First-principles data

1. orthorhombic LiMgN (Pnma, No. 62), C substituting for N (CN): the study of a defect (r2SCAN, along one configuration coordinate) room-temperature linewidth of the acceptor emission band 0.51 eV, Huang–Rhys parameter S of the defect center 8.7
2. trigonal CH (P-3m1, No. 164), B substituting for C (BC): the study of a defect (r2SCAN+rVV10, along one configuration coordinate) room-temperature linewidth of the acceptor emission band 0.57 eV, Huang–Rhys parameter S of the defect center 3.3
3. Hf3Zr3Ta2O6N2S8 (P1), P on S's site: the study of a defect (r2SCAN, along one configuration coordinate) room-temperature linewidth of the acceptor emission band 0.43 eV, Huang–Rhys parameter S of the defect center 12.2
4. hexagonal La3CuSiS7 (P6_3, No. 173), P substituting for S (PS): r2SCAN room-temperature linewidth of the acceptor emission band 0.42 eV, Huang–Rhys parameter S of the defect center 18.1
5. antifluorite K2Se, As substituting for Se (AsSe): the study of a defect (r2SCAN, along one configuration coordinate) room-temperature linewidth of the acceptor emission band 0.36 eV, Huang–Rhys parameter S of the defect center 23.6
6. triclinic PtSbSiS4Br3 (P-1, No. 2), B substituting for Si (BSi): the study of a defect (r2SCAN+rVV10, along one configuration coordinate) room-temperature linewidth of the acceptor emission band 0.32 eV, Huang–Rhys parameter S of the defect center 13.0
7. orthorhombic (As4S4)(S8)4 (C222, No. 21), P substituting for S (PS): the study of a defect (r2SCAN+rVV10, along one configuration coordinate) room-temperature linewidth of the acceptor emission band 0.23 eV, Huang–Rhys parameter S of the defect center 6.2
8. AgMgCdAlS4 (I-4), Pd on Ag's site: the study of a defect (r2SCAN+rVV10, along one configuration coordinate) room-temperature linewidth of the acceptor emission band 0.39 eV, Huang–Rhys parameter S of the defect center 18.7
9. K8Ag8Mg8HfSn7O32 (P1), Pd on Ag's site: the study of a defect (r2SCAN+rVV10, along one configuration coordinate) room-temperature linewidth of the acceptor emission band 0.36 eV
10. orthorhombic AgScCl4 (Cmmm, No. 65), Mg substituting for Sc (MgSc): the study of a defect (r2SCAN, along one configuration coordinate) room-temperature linewidth of the acceptor emission band 0.43 eV, Huang–Rhys parameter S of the defect center 17.1
11. perovskite SrHfS3, P substituting for S (PS): the study of a defect (r2SCAN+rVV10, along one configuration coordinate) room-temperature linewidth of the acceptor emission band 0.38 eV, Huang–Rhys parameter S of the defect center 17.9
12. tetragonal Cs2(N3)I (P4/mbm, No. 127), C substituting for N (CN): the study of a defect (r2SCAN+rVV10, along one configuration coordinate) room-temperature linewidth of the acceptor emission band 0.47 eV, Huang–Rhys parameter S of the defect center 19.5
13. triclinic IrSbPS4Br3 (P-1, No. 2), Si substituting for P (SiP): the study of a defect (r2SCAN+rVV10, along one configuration coordinate) room-temperature linewidth of the acceptor emission band 0.35 eV, Huang–Rhys parameter S of the defect center 12.5
14. trigonal HfSn2S6 (P-31m, No. 162), Ga substituting for Sn (GaSn): the study of a defect (r2SCAN+rVV10, along one configuration coordinate) (remark: relaxed again to a c axis 13% shorter than its try's) room-temperature linewidth of the acceptor emission band 0.47 eV, Huang–Rhys parameter S of the defect center 30.7
15. monoclinic CaBi2O4 (C2/c, No. 15), Pb substituting for Bi (PbBi): r2SCAN room-temperature linewidth of the acceptor emission band 0.54 eV
16. monoclinic HgZn2Be2S5 (P2_1, No. 4), P substituting for S (PS): the study of a defect (r2SCAN+rVV10, along one configuration coordinate) room-temperature linewidth of the acceptor emission band 0.37 eV, Huang–Rhys parameter S of the defect center 10.5
17. cubic Bi2MgS4 (Fd-3m, No. 227), Pb substituting for Bi (PbBi): r2SCAN room-temperature linewidth of the acceptor emission band 0.35 eV
18. tetragonal K2PdSi5S12 (I4/mcm, No. 140), P substituting for S (PS): r2SCAN room-temperature linewidth of the acceptor emission band 0.37 eV, Huang–Rhys parameter S of the defect center 7.1
19. CdZn2BeS4 (I-42m), P on S's site: the study of a defect (r2SCAN+rVV10, along one configuration coordinate) room-temperature linewidth of the acceptor emission band 0.35 eV, Huang–Rhys parameter S of the defect center 9.9
20. orthorhombic AgSbS (Pnma, No. 62), Pd substituting for Ag (PdAg): the study of a defect (r2SCAN+rVV10, along one configuration coordinate) room-temperature linewidth of the acceptor emission band 0.13 eV
21. hexagonal ordered BeSe0.75S0.25 (P6_3mc, No. 186), As substituting for Se (AsSe): the study of a defect (r2SCAN, along one configuration coordinate) room-temperature linewidth of the acceptor emission band 0.42 eV, Huang–Rhys parameter S of the defect center 7.2
22. hexagonal KMg3AsTe2 (P6_3/mmc, No. 194), Li substituting for Mg (LiMg): the study of a defect (r2SCAN, along one configuration coordinate) room-temperature linewidth of the acceptor emission band 0.30 eV, Huang–Rhys parameter S of the defect center 9.3
23. orthorhombic ordered Mg0.5Zn0.5S (Pna2_1, No. 33), P substituting for S (PS): the study of a defect (r2SCAN, along one configuration coordinate) room-temperature linewidth of the acceptor emission band 0.40 eV, Huang–Rhys parameter S of the defect center 13.0
24. rhombohedral LuAgS2 (R-3m, No. 166), P substituting for S (PS): the study of a defect (r2SCAN, along one configuration coordinate) room-temperature linewidth of the acceptor emission band 0.35 eV, Huang–Rhys parameter S of the defect center 15.9
25. LiHgZn2AlS5 (P1), P on S's site: the study of a defect (r2SCAN+rVV10, along one configuration coordinate) room-temperature linewidth of the acceptor emission band 0.37 eV, Huang–Rhys parameter S of the defect center 15.3
26. tetragonal AgCuGaBS4 (I-4, No. 82), P substituting for S (PS): r2SCAN+rVV10 room-temperature linewidth of the acceptor emission band 0.20 eV
27. tetragonal RbMg2AsI2 (P-4m2, No. 115), Te substituting for I (TeI): r2SCAN+rVV10 room-temperature linewidth of the acceptor emission band 0.34 eV, Huang–Rhys parameter S of the defect center 21.5
28. trigonal SiOS3 (P3_1, No. 144), N substituting for O (NO): the study of a defect (r2SCAN+rVV10, along one configuration coordinate) room-temperature linewidth of the acceptor emission band 0.30 eV, Huang–Rhys parameter S of the defect center 4.2
29. CdBe3Se4 (Pmn21), As on Se's site: the study of a defect (r2SCAN+rVV10, along one configuration coordinate) room-temperature linewidth of the acceptor emission band 0.35 eV, Huang–Rhys parameter S of the defect center 7.2
30. rhombohedral KSr4P2I3 (R-3m, No. 166), Te substituting for I (TeI): r2SCAN room-temperature linewidth of the acceptor emission band 0.31 eV, Huang–Rhys parameter S of the defect center 16.0
31. monoclinic RbCuGaAlS4 (C2/c, No. 15), P substituting for S (PS): r2SCAN room-temperature linewidth of the acceptor emission band 0.31 eV
32. tetragonal TaOBr3 (P4_2/mnm, No. 136), N substituting for O (NO): the study of a defect (r2SCAN+rVV10, along one configuration coordinate) room-temperature linewidth of the acceptor emission band 0.53 eV, Huang–Rhys parameter S of the defect center 18.7